{"formula": "clean Si(111)-2×2 with adatoms", "case": "reaction NH3(g) → NH2* + H* (dissociative adsorption; NH2 goes to the Si adatom and H to the Si rest atom) at an adatom and the nearest rest atom (bare Si and bare Si), lateral cell size 1.54 nm²", "xc": "RPBE//r²SCAN+rVV10", "remark": "not checked against measurements; the surface has already gained unpaired spins", "reactant E_ad (negative for exothermic adsorption) [eV]": -0.41}
{"formula": "non-crystalline SiO₂ with 4.1 surface OH per nm²", "case": "reaction O-SiH(NMe2)2* + H2O → O-SiH(NMe2)(OH)* + HNMe2 (co-reactant's ligand exchange; following O-H* + SiH(NMe2)3 → O-SiH(NMe2)2* + HNMe2; the grafted Si is bonded to one O of the surface), lateral cell area of 1.45 nm²", "xc": "r²SCAN+rVV10", "remark": "not checked against measurements; one patch of a glass that a learned potential made", "pre-reaction adsorption energy, negative when bound [eV]": -0.55, "energy of the separated products relative to the separated reactants [eV]": -0.30}